Calculated properties

At the LAK on r²SCAN geometries level, an In atom (with a share of the trapped electrons; neighbours O at 2.13, 2.29 and 2.50 Å; nearest metal Zn at 3.02 Å; 3.78 Å from the defect) at interstitial H (charge -1; as a hydroxyl; nearest metals Zn at 2.5 Å, In at 2.7 Å, In at 2.9 Å, Zn at 3.0 Å and In at 3.4 Å) in amorphous InGaZnO4 of low density (5.24 g/cm³) (remark: such values missed their lab check, which had only other elements; a learned potential made the glass; the structure isn't a minimum in HSE06; it may ionize in a larger cell; metals trap two of the electrons, and in HSE06 such forms are almost never as stable as charge +1) shows a quadrupole coupling C_Q of ¹¹⁵In of -359 MHz and a field-gradient asymmetry η of 0.55. At the r²SCAN on HSE06 geometries level, V(Si) in α-quartz SiO2 (P3221, No. 154) (charge -3, spin 1/2, about C1 symmetry, nucleus: O with 2 Si at 1.61 to 1.62 Å, part of the defect, 3.55 Å from the atom with the most spin) (remark: HSE06, which gave the structure, may spread the hole too far; in a test radical the isotropic part was over 25% off the all-electron value) shows an isotropic ¹⁷O hyperfine coupling a of 0.11 MHz and an axial ¹⁷O hyperfine coupling b (A∥ = a + 2b) of -0.17 MHz.